According to PET-MAD-S 1.6 (machine-learned potential), ordered LuSc3Sb0.5As3.5 [Imm2] (+1% uniaxial strain along [010]) has a volume per atom of 21.8 Å^3/atom.